With LAK on r²SCAN geometries, we obtain for a Zn atom (bonded to 4 O; 3.85 Å from the defect) at an O vacancy holding one H (charge +1; as H on metal; the missing O was bonded to 1 In, 1 Ga and 2 Zn; nearest metals Zn at 1.8 Å, In at 2.2 Å, Zn at 2.3 Å, Zn at 3.0 Å and Ga at 3.1 Å) in a-InGaZnO4 (cooling rate 3 K/ps) (remark: such values missed their lab check; a learned potential made the glass) a C_Q (e²qQ/h) of ⁶⁷Zn of -12.8 MHz.